Simulation summary

Formula	Method	Remark	Decadic logarithm of the forward rate coefficient in s⁻¹ at 200 °C	Decadic logarithm of the forward rate coefficient in s⁻¹ at 300 °C	Decadic logarithm of the forward rate coefficient in s⁻¹ at 400 °C	log10 kb (s⁻¹ per site, unit coverages) at 300 °C
decomposition of surface-bound BH2 to surface-bound BH and hydrogen adatom on Rh(211)	harmonic transition-state theory on optB88-vdW//rev-vdW-DF2	the same calculation in rev-vdW-DF2 missed its lab check on barriers	12.8	12.8	12.9	9.7